Computed values

r2SCAN meta-GGA predicts that a Ga atom (bonded to 4 O; 3.93 Å from the defect) at an O vacancy holding one H (charge -1; as H on metal; the missing O was bonded to 2 Ga and 2 Zn; nearest metals Ga at 1.8 Å, Zn at 2.2 Å, Ga at 2.4 Å, Zn at 3.3 Å and Ga at 3.6 Å) in amorphous In-Ga-Zn-O (In:Ga:Zn = 1:3:2) (remark: such values missed their lab check; a learned potential made the glass; metals trap two of the electrons, and in HSE06 such forms are almost never as stable as charge +1) has a ⁷¹Ga quadrupolar coupling constant C_Q of 5.4 MHz and a quadrupolar asymmetry parameter η_Q of 0.78.
HSE06-D3(BJ)//r2SCAN+rVV10 predicts that the reaction OH* + H* → O* + H2(g) (elimination from an adsorbed fragment; the group's H leaves with the other site's H) at two neighbouring top atoms (In-OH and In-H) on otherwise H-covered InN(0001) (H on three top atoms in four, 1.30 nm² cell) (remark: not checked against measurements; the surface rearranged as it relaxed) has a reaction energy ΔE_r to the isolated products of 1.25 eV, an E_rxn, adsorbed final state, no desorption of 1.10 eV and a desorption energy of the gaseous product of 0.15 eV.
LAK + defect scattering theory gives interstitial C next to a vacancy of Ru in RuSi (Pm-3m) (remark: not checked against measurements) a specific residual resistivity (dilute limit) of 26.0 μΩ cm per at.%.
RPBE on rescaled r2SCAN geometries predicts that an unsupported (112) film with a thickness of 1.13 nm, made of tetragonal NbAs (I41md) (10-atomic-layer slab with inequivalent surfaces, ordered Cl overlayer adsorbed on the Nb-terminated top at a coverage of 3.2 atoms nm⁻², current in the [1-10] direction at 300 K) (remark: not checked against measurements; functionals differ widely on its moments; another spin state competes) has a G_ball/W (ΔE_F = -0.2 eV) of 1.82 G₀/nm, a G_ball/W (ΔE_F = -0.1 eV) of 1.98 G₀/nm, a G_ball/W (ΔE_F = +0.1 eV) of 2.53 G₀/nm and a G_ball/W (ΔE_F = +0.2 eV) of 2.90 G₀/nm.
HSE06 hybrid DFT gives a substitutional Be dopant (BeGe) in Ge (most stable configuration of each charge state) a ΔE_form at ε_vol = -1.5% (hydrostatic), q = -2, E_F at VBM of -70 meV, a ΔE_form at ε_vol = +1.5% (hydrostatic), q = -2, E_F at VBM of 64 meV, a change in defect formation energy at -2% biaxial strain in the (001) plane for charge state -2, with the Fermi level at the VBM of -332 meV, a change in defect formation energy at +2% biaxial strain in the (001) plane for charge state -2, with the Fermi level at the VBM of -252 meV, a ΔE_f (q = -2, E_F = E_VBM) at -1% strain under uniaxial stress along [110] of -166 meV and a ΔE_f (q = -2, E_F = E_VBM) at +1% strain under uniaxial stress along [110] of -60 meV.
HSE06 hybrid DFT predicts that Ti on Hf's site in HfO2 (Pca21) (charge -2, spin 1, about C1 symmetry, nucleus: Hf with 7 O at 2.06 to 2.22 Å, 3.45 Å from the atom with the most spin) (remark: hardly checked against measurements for such a metal; the electron may be partly the host's own; the isotropic part lacks core polarization) has a Hf-177 isotropic HFCC of 3.81 MHz and a ¹⁷⁷Hf dipolar HFC A_dip (A∥ = A_iso + 2A_dip) of -0.14 MHz.
PBEsol on r2SCAN geometries predicts that Mg migration by the vacancy mechanism in Ni2Si (Pnma) (on Ni's site, paired with a vacancy of Ni, axes b < a < c) (remark: not checked against measurements) has an E_b(solute–vacancy), with E_b > 0 for attraction of 0.31 eV.
HSE06 hybrid DFT predicts that C on O's site next to La on Al's site in alpha-Al2O3 (R-3c) (charge +1, spin 1/2, about C1 symmetry, nucleus: O with 3 Al at 1.82 to 2.14 Å, 2.35 Å from the atom with the most spin) (remark: this charge is never the stable one) has a ¹⁷O principal hyperfine coupling constant (smallest in magnitude) of -67.5 MHz, a principal component of A(¹⁷O) with the second-largest magnitude of -68.1 MHz, an oxygen-17 hyperfine interaction tensor eigenvalue farthest from zero of -131 MHz and a core contribution to the ¹⁷O Fermi contact term of 16.6 MHz.
r2SCAN+rVV10 predicts that the band of the bend of OH bonded to Si (mixed with the Si-O stretch of OH bonded to Si; motion of the slab's own bonds; the 3rd highest in wavenumber of 3 such; one mode per cell) at the reacting site before the step O-Ru(C5H5)(CO)2* + H2O → O-Ru(OH)(CO)2* + CpH (earlier: RuCpEt(CO)2 binds at O-H and loses Et as C2H6) on α-cristobalite SiO2(101) surface with 4.9 single silanol groups per nm² (1.6 nm² surface cell) has a relative contribution of the named vibration to the band of 53 %.
GGA-PBEsol predicts that adsorbed atomic Br on the (100) surface of Cu (Fm-3m) (unreconstructed, with the step along [011], on the vicinal (9 -1 1) surface with terraces 11.4 Å wide, one Br per 7.6 Å of step, with Br in the terrace's middle, bonded to 4 Cu of the terrace) (remark: converged only to about 0.04 eV) has a work function minus that of the bare surface of -0.02 eV.
RPBE//rev-vdW-DF2 gives Cl elimination from adsorbed Al(CH3)2Cl to adsorbed Al(CH3)2 on Al-terminated Al3Ta(110) already carrying 8.6 Cl/nm² (supercell area of 1.4 nm²) (remark: the layer has a lower arrangement that the search missed; the surface itself rearranges; the layer rearranges into a higher form than its reference, and a lower one may exist; may include a further rebuilding of the surface; the clean surface was searched harder than the layer; the clean surface's value is doubtful) a transition-state energy relative to that on the clean surface, both referenced to the gas phase of 3.38 eV.
HSE06 hybrid DFT gives Al on Si's site next to Al on Si's site in beta-Si3N4 (P63/m) (charge -1, spin 1/2, about Cs symmetry, nucleus: N with 1 Si at 1.73 Å and 2 Al at 1.87 Å, with the most spin) an a_iso(¹⁴N) of 23.0 MHz, a nitrogen-14 anisotropic hyperfine parameter (A∥ − a)/2 of 36.5 MHz, a ¹⁴N NQCC of 5.03 MHz, an electric field gradient asymmetry parameter of 0.37, a local spin population from Voronoi analysis of 0.760 electrons and a PAW-sphere s spin population of the atom of 0.018 electrons.
rev-vdW-DF2 gives Ta_Al in RuAl(110) (top surface layer, Al/Ru-terminated) (remark: this method missed its lab check on pure metals) a substitution energy of Ta for Al relative to bulk Ta and bulk Al of 0.01 eV and an impurity segregation energy, E(this site) − E(same site type 4.2 Å deep) of 0.47 eV.
RPBE on r2SCAN geometries predicts that W substituting for Al (WAl) in cubic PtAl2 (Fm-3m) (chemical potentials bounded by the elemental phases or spontaneous vacancy formation, competing compounds not considered) (remark: not checked against measurements) has a W impurity formation energy in the Pt-rich limit, referenced to bulk W of 1.26 eV and a W impurity formation energy in the Al-rich limit, referenced to bulk W of 2.58 eV.
RPBE gives an isolated W adatom on Ta(110) whose top layer contains Ti at a fraction of 1/4 (remark: not checked against measurements; the added element's arrangement is assumed) a lowest-barrier direction's hop activation energy of 0.828 eV.
RPBE//r2SCAN+rVV10 predicts that the etch step (*AsH)(*F)GaF2 → the surface without it + GaF3(g) (GaF3 leaving; once the site has reacted with 3 HF) on uncovered GaAs (110) crystal face (cell area 1.35 nm²) (remark: not checked against measurements; it's only for a move to another site; the saddle may be that of another motion) has an activation energy of 0.66 eV, a transition-state energy relative to the adsorbed products of 0.65 eV and an overall activation barrier including desorption (largest uphill energy difference from any state to a later one) of 0.97 eV.